Computed values

Within TM, ordered Hf0.2Ti0.8N (110) (I4/mmm) (film 4.3 angstroms in thickness) (remark: doubtful: it includes the strain energy of another functional's geometry) is found to have a specific surface energy of 1.74 J m⁻².